Simulation summary

A Mo substitutional on B (Mo<sub>B</sub>) in BN (F-43m) (q = +1, S = 2/2, without phonon–carrier scattering, n<sub>def</sub> = 1×10²⁰ cm⁻³) was studied in r2SCAN + T-matrix and Boltzmann transport (remark: this method missed its lab check on dopants that give free carriers; the defect's scattering is probably a little low; leaves out scattering by the defect's spin or reorientation), where its κ<sub>L</sub> at 200 K equals 385 W/(m·K), its κ<sub>L</sub> at 400 K equals 290 W/(m·K) and its κ<sub>L</sub> at 600 K equals 251 W/(m·K). Within PBEsol with a finer k-mesh on r2SCAN+rVV10 geometries, a KNbO<sub>3</sub>(001) thin-film capacitor (polar tetragonal P4mm phase) with TiC(001) electrodes at zero bias (short circuit) (17 cation planes thick, ending in NbO2, rock-salt TiC strained to fit the film, abrupt single-domain model) (remark: the same calculation in r2SCAN+rVV10 missed its lab check; the electrode is strained by up to 8.1%; sensitive to the k-mesh; carriers spilled into the film in r2SCAN+rVV10, so barriers and fields reflect a pinned band edge, not the interface; includes any change in the interface's bonding) is found to have a ferroelectric modulation of the electron barrier height (polarisation away from minus towards the electrode) of 0.34 eV. GeIrLa (I4<sub>1</sub>md) (r2SCAN-optimized geometry) was studied in PBEsol, where its (ρ₀λ)_a, constant mean free path equals 30.9 ×10⁻¹⁶ Ω m², its c-axis ρ₀λ figure of merit in the constant-mean-free-path approximation equals 42.7 ×10⁻¹⁶ Ω m² and its ρλ product (constant mean free path, from the direction-averaged conductivity) equals 34.1 ×10⁻¹⁶ Ω m². the vapor-phase elimination of atomic Cl from TiCl(NH<sub>2</sub>)<sub>2</sub> to give Ti(NH<sub>2</sub>)<sub>2</sub> was studied in ωB97M-V//ωB97X-D3(BJ) (remark: not checked against measurements), where its ΔE<sub>diss</sub>(0 K) equals 5.03 eV. Within r2SCAN, ZrN (Fm-3m) is found to have a Fermi-level density of states D(E<sub>F</sub>) of the bulk crystal of 0.323 states/(eV atom). Within r2SCAN, polar orthorhombic (Pca21) ZrO<sub>2</sub> with Gd on 12.5% of the cation sites and compensating vacancies on 3.12% of the O sites ((001) film, 0% biaxial strain, Zr<sub>28</sub>Gd<sub>4</sub>O<sub>62</sub> SQS cell, single domain, axis 1 = long axis, axis 3 ∥ P (fluorite reference)) (remark: not checked against measurements; a more distorted form of the stress-free polar phase is lower) is found to have a stiffness matrix element C44 of 69 GPa, a stiffness matrix element C55 of 63 GPa and a stiffness matrix element C66 of 94 GPa. the gas-phase reaction HN(CH3)2 + Si(NH2)(OSiH3)3 → NH3 + Si(OSiH3)3(N(CH3)2) (second reactant: a molecular model of an amino group on oxide; surface modeled: silicon oxynitride) was studied in PBE0-D3(BJ)//ωB97X-D3(BJ) (remark: not checked against measurements; part of the path wasn't followed, so the barrier may be higher), where its activation enthalpy ΔH‡ at 298 K for the singlet pathway from isolated reactants equals 76.7 kJ/mol. Within r2SCAN, a complex of H at an interstitial site and an O substitutional on S (H<sub>i</sub>–O<sub>S</sub>) in 2H-MoS<sub>2</sub> (P6<sub>3</sub>/mmc) (2H polytype, at the measured lattice, charge +1, atom: O with 1 H at 0.98 Å, 3 Mo at 2.17 Å and 1 S at 2.76 Å, part of the defect) is found to have a ground-state Bader charge of O of -1.26 e. The etch step *In + *OH + HF(g) + NH3(g) → *In-F + H2O(g) + NH3(g) (HF turning OH into H2O, with NH3 as the proton's relay, with its F going to In) on amorphous InGaZnO<sub>4</sub> (6.9 OH/nm²) (1.16 nm² surface cell) was studied in ωB97M-V//r2SCAN+rVV10 (remark: not checked against measurements; a barrierless path may exist; a higher saddle may lie on the way; one patch of a glass that a learned potential made; the saddle covers only a later part of the step; the surface is metastable, as it has a lower form), where its activation energy referenced to the starting configuration of the path equals 0.07 eV and its transition-state energy vs. reactants at infinite separation equals -1.47 eV. t-HfO<sub>2</sub> (space group P42/nmc) with 25% Zr placed in adjacent cation planes in turn, the planes perpendicular to c of the polar phase (Hf<sub>24</sub>Zr<sub>8</sub>O<sub>64</sub> supercell, cell shape and volume relaxed to zero stress) was studied in r2SCAN+rVV10, where its density (ρ) equals 9.461 g/cm³ and its effective polar-mode frequency equals 161 1/cm. gaseous SnCl2(C2H4) (name: dichloro(ethylene)tin) was studied in PBE0-D3(BJ)//ωB97X-D3(BJ) (remark: not checked against measurements), where its vertical IE equals 9.29 eV, its adiabatic ionization energy equals 8.82 eV, its vertical electron affinity (VEA) equals 0.65 eV, its AEA (anion consists of loosely bound fragments) equals 1.41 eV and its anion VDE (anion is a weakly bound complex of fragments) equals 1.84 eV. The reaction GaBr2* + F* + HBr(g) → GaBr3* + HF(g) at a top Ga atom (originally bonded to 3 F and 2 O) on fluorinated β-Ga<sub>2</sub>O<sub>3</sub>(010) with 11.6×10¹⁴ F/cm² (1.37 nm² surface cell) was studied in rev-vdW-DF2//r2SCAN+rVV10 (remark: not checked against measurements; a state may be metastable; the surface is metastable, as it has a lower form), where its reaction energy for uptake of the ligand equals 0.08 eV. F on C's site next to P on Si's site in 4H-SiC (P63mc) (4H polytype, charge +1, spin 1/2, on the hexagonal site of Si and the quasi-cubic site of C, about C1 symmetry, nucleus: Si with 4 C at 1.88 to 1.91 Å, 3.09 Å from the atom with the most spin) was studied in HSE06 (remark: the isotropic part lacks core polarization), where its eigenvalue of A(²⁹Si) closest to zero equals -17.8 MHz, its intermediate-magnitude principal value of the ²⁹Si hyperfine tensor equals -18.4 MHz and its ²⁹Si HF tensor principal value A<sub>ii</sub> (largest in magnitude) equals -25.0 MHz. Within PBEsol on rescaled r2SCAN geometries, a freestanding 3.06-nm-thick (111)-oriented thin film of NTi (Fm-3m) (25 atomic layers, Ti-terminated on both sides, T = 300 K, transport along [1-21]) (remark: not checked against measurements) is found to have a G<sub>ball</sub>/W (ΔE<sub>F</sub> = -0.2 eV) of 26.7 G₀/nm, a G<sub>ball</sub>/W (ΔE<sub>F</sub> = -0.1 eV) of 26.9 G₀/nm, a G<sub>ball</sub>/W (ΔE<sub>F</sub> = +0.1 eV) of 29.3 G₀/nm and a G<sub>ball</sub>/W (ΔE<sub>F</sub> = +0.2 eV) of 31.0 G₀/nm. The reaction HfCp(NMe2)3 → Hf(C5H5)(NMe2)2* + NMe2* (HfCp(NMe2)3 = (cyclopentadienyl)tris(dimethylamido)hafnium) at a full inhibitor layer of butylphosphonic acid (bound by BuPO3H2 → PC4H10O3* + ½ H2; 5.7 per nm²) on bare (0001) face of ruthenium (1.57 nm² periodic slab, gas held at 10 Pa) was studied in transition-state theory on r2SCAN+rVV10 (remark: not checked against measurements; a surface atom is drawn up, over an unknown barrier; from a constrained structure, not a true saddle; the reference layer relaxed to a lower form; the top may be a constrained point on the way into the layer; with estimated vibrations), where its log10(A / s⁻¹) for the reaction from the adsorbed state at 250 °C equals 8.4 and its log10 of the surface reaction rate constant relative to the adsorbed state, k in s⁻¹, T = 250 °C equals -54.3. Within r2SCAN+rVV10, a C atom (bonded to 2 H and 2 C; level with the adsorbate-free surface's top heavy atom) of intact adsorbed BuSH on amorphous HfO<sub>2</sub> with a surface OH density of 6.7 nm⁻² (coverage 0.84 × 10¹⁴ cm⁻²) (remark: one small patch, and a learned potential made the glass) is found to have a C-H bond length (min) of 1.09 Å, a length of the longest carbon–hydrogen bond of 1.10 Å and a C–C bond length of 1.52 Å. Within ωB97M-V/SMD//B3LYP-D4 with 12 explicit outer waters, [Fe(HS)(H<sub>2</sub>O)<sub>5</sub>]²⁺(aq) (octahedral, sextet; ligand, in any protonation state: sulfide) is found to have a net intrinsic atomic orbital charge of the outer-sphere water molecules of 0.77 e. One H2 molecule in borophosphosilicate glass with three B and two P to 14 Si (modelled as Si28B6P4O75) (at one cell's bottleneck, in a ring of 7 Si, 1 B, 3 P and 11 O atoms, centred 2.42 Å from the nearest atom of the undisturbed glass, closest contact H to O 2.25 Å) was studied in rev-vdW-DF2 on r2SCAN+rVV10 geometries (remark: not checked against measurements; the glass is a bond-switching model), where its activation energy for permeation, from the gas phase to the top of the easiest path through the glass equals 0.16 eV and its migration barrier from the lowest-energy site to the highest saddle point on the most favorable path through the glass equals 0.30 eV. Pd<sub>2</sub>Si (P-62m) (Si-rich by 0.2 at.%) was studied in RPBE + transition-state theory with r2SCAN vibrations (remark: the same calculation in r2SCAN missed its lab check on diffusion in compounds; a lower path may exist; the crystal distorts easily, so it may depend on the cell), where its local Arrhenius slope −k<sub>B</sub> ∂ln D/∂(1/T) at 300 °C for net-transport, non-tracer D of Si within the basal plane equals 2.12 eV. Within ωB97M-V//r2SCAN+rVV10, C2F4 adsorbed on α-cristobalite SiO2(101) with 4.9 single silanols per nm² (coverage 0.61 per nm², reacted: C2HOF4 (with OH from the surface, on Si)) (remark: the same calculation in r2SCAN+rVV10 missed its lab check; other products may be lower) is found to have a ΔE<sub>ads</sub>, reactive, from the gas phase (exothermic < 0) of -0.77 eV. Ir(CH2CHCH2)2(CH2CHCH) adsorbed on Si-terminated IrSi(011) (axes b < a < c) was studied in optB88-vdW//rev-vdW-DF2 (remark: the same calculation in rev-vdW-DF2 missed its lab check), where its reaction energy of formation from solid iridium, gaseous CH<sub>4</sub> and gaseous H<sub>2</sub> equals 7.87 eV. Within RPBE, the Σ3 (441)/(225)[1-10] asymmetric tilt grain boundary in CsCl-type RhAl (remark: not checked against measurements) is found to have a grain-boundary energy, γ<sub>GB</sub> of 1.334 J/m². Within ωB97M-V//ωB97X-D3(BJ), the Si(SiH<sub>3</sub>)Cl + Cl⁺ + 2e⁻ channel in the electron ionization of gas-phase Si(SiH<sub>3</sub>)Cl<sub>2</sub> (remark: not checked against measurements) is found to have a reaction threshold energy from thermochemistry at 0 K of 16.46 eV. Within rev-vdW-DF2, N in place of one Si atom 2.7 Å below the Si-terminated hexagonal MoSi2(10-11) surface (optimized geometry has N off its nominal site) (remark: this method missed its lab check on pure metals) is found to have an energy change on replacing one silicon atom with nitrogen drawn from gaseous NH<sub>3</sub> less 3/2 H<sub>2</sub>, the removed atom going to solid silicon of 2.53 eV and an energy change on moving the impurity to this site from an equivalent site 4.5 Å below the surface of -0.99 eV.